Simulation summary

Au2Zr, (110)-oriented slab, about 10 Å thick, with Cd for the outermost Au by WC → density of states within about 0.2 eV of the Fermi level 0.853 states/eV per atom
Mo2ZrSe4Te2 [Cm] by HSEsol → density of states within about 0.2 eV of the Fermi level 0.356 states/eV per atom
NbHg2F6 (10-10) surface [P-31m], 4.3 Å film by GGA-PBEsol → density of states within about 0.2 eV of the Fermi level 0.552 states/eV per atom
Cu4Pt5 (100) surface [I4/mmm], 12.1 Å film by GGA-PBEsol → density of states within about 0.2 eV of the Fermi level 0.998 states/eV per atom
L12 Rh3Sc (311) surface, 5.8 Å film by r²SCAN → density of states within about 0.2 eV of the Fermi level 1.067 states/eV per atom
IrLaGeN (100) surface [P4/nmm], 6.0 Å film by r²SCAN → density of states within about 0.2 eV of the Fermi level 0.533 states/eV per atom
MgPdF4 [Cmmm], (010) surface, 6.7 Å film by r²SCAN → density of states within about 0.2 eV of the Fermi level 1.177 states/eV per atom
NbTa2HfC4 (11-20) surface [R3m], 6.3 Å film by r²SCAN → density of states within about 0.2 eV of the Fermi level 0.387 states/eV per atom
TiW2Mn [F-43m], (110) surface, 10.8 Å film by r²SCAN → density of states within about 0.2 eV of the Fermi level 0.751 states/eV per atom, spin polarisation near the Fermi level -16.26 %, largest spin moment on one atom 3.660 μB
Al3ZnTi2, (100)-oriented slab, about 8 Å thick (on the ordered crystal's own axes) by WC → density of states within about 0.2 eV of the Fermi level 0.620 states/eV per atom
Ti3Hf3GeSi2 (10-10) surface [P-62m], 12.1 Å film by GGA-PBEsol → density of states within about 0.2 eV of the Fermi level 0.894 states/eV per atom
CoZrGe (001) surface [Pnma], 7.1 Å film by LDA → density of states within about 0.2 eV of the Fermi level 1.099 states/eV per atom